Computed values

Q: What does harmonic transition-state theory on rev-vdW-DF2 give for H atom transfer from adsorbed CH$_{3}$OH to the Al-terminated Ni$_{2}$Al$_{3}$(10$\bar{1}$1) surface, leaving CH$_{3}$O* (remark: this method missed its lab check on barriers)?
A: The log10 of the forward rate constant in s⁻¹ at 200 °C is 11.6, the log10 of the forward rate constant in s⁻¹ at 300 °C is 11.8, the log10 of the forward rate constant in s⁻¹ at 400 °C is 12.0, the base-10 logarithm of the per-site reverse rate constant in s⁻¹ at 300 °C and unit coverages is -1.7 and the log₁₀ of the surface reaction probability per collision from the gas phase at 300 °C is 0.0.

Task: estimate the harmonic transition-state theory on optB88-vdW//rev-vdW-DF2 result for the reaction SiH3N(CH3)2* → SiH2N(CH3)2* + H* on Si-terminated MnP-type RhSi(011) (axes b < a < c) precovered with 3.8 PF3 per nm² (1.58 nm² cell) (remark: the same calculation in rev-vdW-DF2 missed its lab check on clean surfaces' barriers; the layer rearranges into a higher form than its reference, and a lower one may exist; an adsorbed state may be short-lived; it may split as it lands; may be too fast, as any rise to the separated fragments isn't counted).
Answer: log10 of the forward rate constant in s⁻¹ at 200 °C 12.9, log10 of the forward rate constant in s⁻¹ at 300 °C 12.9 and log10 of the forward rate constant in s⁻¹ at 400 °C 12.9

Task: estimate the harmonic transition-state theory on optB88-vdW//rev-vdW-DF2 result for the reaction N$_{2}$H$_{4}$* + I* → NH$_{2}$NH* + HI* on Mo(321) precovered with 5.4 I per nm² (slab cell with a surface area of 1.11 nm²) (remark: the same calculation in rev-vdW-DF2 missed its lab check on clean surfaces' barriers; the layer rearranges into a higher form than its reference, and a lower one may exist).
Answer: log10 of the site-normalized forward rate constant in s⁻¹ at unit coverages, 200 °C 0.0, log10 of the site-normalized forward rate constant in s⁻¹ at unit coverages, 300 °C 2.4, log10 of the site-normalized forward rate constant in s⁻¹ at unit coverages, 400 °C 4.0 and base-10 logarithm of the per-site reverse rate constant in s⁻¹ at 300 °C and unit coverages 8.4

Q: What does harmonic transition-state theory on RPBE//rev-vdW-DF2 give for I transfer to the surface (NbI$_{5}$* → NbI$_{4}$* + I*) on the Si-terminated NbSi$_{2}$(10$\bar{1}$2) slab with a preadsorbed Cl layer of 7.8 atoms nm⁻² (slab cell with a surface area of 1.53 nm²) (remark: the surface itself rearranges; the layer rearranges into a lower form than its reference; an adsorbed state may be short-lived; it may split as it lands; the layer has a lower arrangement that the search missed; counts from the reactant's rearranged layer; the top may be too high, as its layer is in a higher form than the reactant's; no saddle, as the path falls straight to the products; may be too fast, as any rise to the separated fragments isn't counted; the reactant is unbound in this method, so this means little)?
A: The log10 of the forward rate constant in s⁻¹ at 200 °C is 8.7, the log10 of the forward rate constant in s⁻¹ at 300 °C is 9.4 and the log10 of the forward rate constant in s⁻¹ at 400 °C is 9.9.

Q: What does harmonic transition-state theory on RPBE//rev-vdW-DF2 give for the TiO* → Ti* + O* step on the mixed N–Ti-terminated TiN(100) slab?
A: The log10 of the forward rate constant in s⁻¹ at 200 °C is -10.1, the log10 of the forward rate constant in s⁻¹ at 300 °C is -6.1, the log10 of the forward rate constant in s⁻¹ at 400 °C is -3.3 and the base-10 logarithm of the per-site reverse rate constant in s⁻¹ at 300 °C and unit coverages is 11.6.

Q: What does harmonic transition-state theory on RPBE//rev-vdW-DF2 give for the reaction CH3OH* → CH2OH* + H* on Ru(0001) precovered with 2.5 acac per nm² (1.59 nm² cell, acac: acetylacetonate) (remark: the barrier may be too high, as the path starts above the reactants' lowest state; the reactant is unbound in this method, so this means little)?
A: The log10 of the forward rate constant in s⁻¹ at 200 °C is 12.0, the log10 of the forward rate constant in s⁻¹ at 300 °C is 12.1 and the log10 of the forward rate constant in s⁻¹ at 400 °C is 12.1.

Q: What does harmonic transition-state theory on optB88-vdW//rev-vdW-DF2 give for the reaction AlH3(N(CH3)3)* → AlH3* + N(CH3)3* on Al-terminated RuAl(100) precovered with 22.3 Ru per nm² (slab cell with a surface area of 1.07 nm²) (remark: the same calculation in rev-vdW-DF2 missed its lab check on clean surfaces' barriers; a bond is so stretched that an adsorbate may be little more than its pieces; the program warned about an electronic state; a pose with a barely broken bond is lower; an adsorbed state may be short-lived; it may split as it lands; the layer has a lower arrangement that the search missed; the layer is metastable; may be too fast, as any rise to the separated fragments isn't counted)?
A: The log10 of the forward rate constant in s⁻¹ at 200 °C is -3.9, the log10 of the forward rate constant in s⁻¹ at 300 °C is -0.9 and the log10 of the forward rate constant in s⁻¹ at 400 °C is 1.2.

Task: estimate the harmonic transition-state theory on r2SCAN+rVV10//rev-vdW-DF2 result for SiF$_{3}$CH$_{3}$* dissociating to CH$_{3}$* + SiF$_{3}$* on Mo/Si-terminated tetragonal MoSi$_{2}$ (110) (remark: the same calculation in rev-vdW-DF2 missed its lab check on barriers; DFT didn't follow the whole path).
Answer: log10 of the forward rate constant in s⁻¹ at 200 °C 1.9, log10 of the forward rate constant in s⁻¹ at 300 °C 3.5, log10 of the forward rate constant in s⁻¹ at 400 °C 4.6, base-10 logarithm of the per-site reverse rate constant in s⁻¹ at 300 °C and unit coverages 3.4 and log₁₀ of the surface reaction probability per collision from the gas phase at 300 °C -8.2

Q: What does harmonic transition-state theory on RPBE//rev-vdW-DF2 give for cleavage of the CuO–cod bond of adsorbed CuO(cod) on the (111) surface of Cu (cod: 1,5-cyclooctadiene) (remark: the saddle has no imaginary mode on a rigid slab)?
A: The log10 of the forward rate constant in s⁻¹ at 200 °C is 1.2, the log10 of the forward rate constant in s⁻¹ at 300 °C is 3.3, the log10 of the forward rate constant in s⁻¹ at 400 °C is 4.8 and the base-10 logarithm of the per-site reverse rate constant in s⁻¹ at 300 °C and unit coverages is 11.8.

Q: What does harmonic transition-state theory on RPBE//rev-vdW-DF2 give for H atom transfer from adsorbed CH$_{2}$NH$_{2}$ to the Al-terminated NiAl(100) surface, leaving CHNH$_{2}$*?
A: The log10 of the forward rate constant in s⁻¹ at 200 °C is -0.6, the log10 of the forward rate constant in s⁻¹ at 300 °C is 1.9, the log10 of the forward rate constant in s⁻¹ at 400 °C is 3.7 and the base-10 logarithm of the per-site reverse rate constant in s⁻¹ at 300 °C and unit coverages is 3.7.

Task: estimate the harmonic transition-state theory on r2SCAN+rVV10//rev-vdW-DF2 result for the elementary step PF$_{2}$O* + * → PFO* + F* on Co(0001) (remark: the same calculation in rev-vdW-DF2 missed its lab check on barriers).
Answer: log10 of the forward rate constant in s⁻¹ at 200 °C 1.7, log10 of the forward rate constant in s⁻¹ at 300 °C 3.8, log10 of the forward rate constant in s⁻¹ at 400 °C 5.2 and base-10 logarithm of the per-site reverse rate constant in s⁻¹ at 300 °C and unit coverages 6.0

Q: What does harmonic transition-state theory on RPBE//rev-vdW-DF2 give for the reaction MoH2* + H* → MoH* + H2* on Si-terminated Mo5Si3(110) (remark: a much lower path may exist)?
A: The log10 of the site-normalized forward rate constant in s⁻¹ at unit coverages, 200 °C is -8.0, the log10 of the site-normalized forward rate constant in s⁻¹ at unit coverages, 300 °C is -4.4, the log10 of the site-normalized forward rate constant in s⁻¹ at unit coverages, 400 °C is -1.8 and the base-10 logarithm of the per-site reverse rate constant in s⁻¹ at 300 °C and unit coverages is -1.0.